First-principles data

- trigonal In5Cu in P-3m1: optPBE-vdW volume 25 Å³ per atom